Simulation summary

- beta-trisilicon tetranitride, C_N–Ge_Si, charge -1, on the N site with 3 Si at 1.73 to 1.74 Å, atom: C with 2 Si at 1.73 Å and 1 Ge at 1.80 Å, part of the defect: r²SCAN ΔSCF (remark: such values missed their lab check) core-level C 1s binding-energy shift (relative to C on Si's site at charge 0) -8.74 eV, initial-state part of the C 1s shift (relative to C on Si's site at charge 0) -8.40 eV, final-state (screening) part of the C 1s shift (relative to C on Si's site at charge 0) -0.34 eV
- InP(110) (clean surface), C atom (in C2H6Ga; bonded to 3 H and Ga; one of 2 alike) of reacted GaMe3 (split into C2H6Ga (on P) and CH3 (on In)), surface coverage 0.68 nm⁻²: r²SCAN ΔSCF on r²SCAN+rVV10 geometries (remark: not checked against measurements; other products may be lower) core-level C 1s binding-energy shift (relative to C bonded to 3 H and Ga in gaseous GaMe3) -0.71 eV, initial-state part of the C 1s shift (relative to C bonded to 3 H and Ga in gaseous GaMe3) 1.14 eV, final-state (screening) part of the C 1s shift (relative to C bonded to 3 H and Ga in gaseous GaMe3) -1.85 eV
- amorphous HfO2 bearing 6.7 OH groups per square nanometer, C atom (in C2F3O2; bonded to 2 O and C) of reacted CF3COOH (split into C2F3O2 (on Hf) and H (on O)), surface coverage 0.84 nm⁻²: r²SCAN ΔSCF on r²SCAN+rVV10 geometries (remark: not checked against measurements; one small patch, and a learned potential made the glass; other products may be lower; less sure, as electrons probably drifted into a level that the hole pulls down) core-level C 1s binding-energy shift (relative to C bonded to 2 O and C in gaseous CF3COOH) -2.81 eV, final-state (screening) part of the C 1s shift (relative to C bonded to 2 O and C in gaseous CF3COOH) -1.82 eV
- GaAs(110), with one OH on each top Ga and one H on each top As, C atom (in C6H18HfN3; bonded to 3 H and N; one of 6 alike) of the adsorbed product of the step O-H* + Hf(NMe2)4 → O-Hf(NMe2)3* + HNMe2, coverage 0.74 per nm²: r²SCAN ΔSCF on r²SCAN+rVV10 geometries (remark: not checked against measurements; the surface is metastable, as it has a lower form; the product may have lower forms) core-level C 1s binding-energy shift (relative to C bonded to 3 H and N in gaseous Hf(NMe2)4) -0.88 eV, initial-state part of the C 1s shift (relative to C bonded to 3 H and N in gaseous Hf(NMe2)4) 0.22 eV, final-state (screening) part of the C 1s shift (relative to C bonded to 3 H and N in gaseous Hf(NMe2)4) -1.10 eV
- α-quartz silicon(IV) oxide (P3221), C_Si–H_i, charge +1, atom: C with 3 O at 1.28 to 1.29 Å, part of the defect: PBEsol ΔSCF on r²SCAN geometries (remark: such values missed their lab check; less sure, as charge may have moved towards the hole) core-level C 1s binding-energy shift (relative to C on Si's site at charge 0) 0.91 eV
- diamond cubic elemental silicon (Fd-3m), C_Si–Cl_i, charge -1, atom: C with 3 Si at 1.89 to 1.90 Å, part of the defect: HSE06 ΔSCF on r²SCAN geometries (remark: such values missed their lab check; one k-point can split like atoms by about 0.3 eV) core-level C 1s binding-energy shift (relative to C on Si's site at charge 0) -2.42 eV
- 4H-SiC (P63mc), As on Si's site next to a vacancy of C, 4H polytype, charge -1, on the C site with 4 Si at 1.89 Å and the Si site with 4 C at 1.89 to 1.90 Å, atom: C with 3 Si at 1.87 to 1.89 Å and 1 As at 1.99 Å, 2.0 Å from the defect: r²SCAN ΔSCF (remark: such values missed their lab check) core-level C 1s binding-energy shift (relative to the same site in the perfect crystal) -0.02 eV, core-level C 1s binding-energy shift (relative to the mean over C's sites in the perfect crystal) 0.01 eV, initial-state part of the C 1s shift (relative to the same site in the perfect crystal) 0.23 eV, final-state (screening) part of the C 1s shift (relative to the same site in the perfect crystal) -0.25 eV
- adsorbate-free Ru (0001) facet, C atom (bonded to 3 H and N; one of 2 alike) of intact adsorbed SiMe3(NMe2), surface coverage 0.99 nm⁻²: RPBE ΔSCF on r²SCAN+rVV10 geometries (remark: not checked against measurements) core-level C 1s binding-energy shift (relative to C bonded to 3 H and N in gaseous SiMe3(NMe2), after adding the adsorbate-free surface's work function) -0.75 eV